wurtzite Si0.5Ge0.5, Ga_Si, 5.56% Ga by rSCAN -> calculated largest Eg near the Fermi energy 0.578 eV, calculated HOMO-LUMO gap 0.000 eV; vs expt.: Si0.5Ge0.5 (alloy, amorphous): optical gap 1.45 eV (film, hydrogenated a-Si,Ge:H, about 50 at.% Ge, glow discharge, Tauc plot)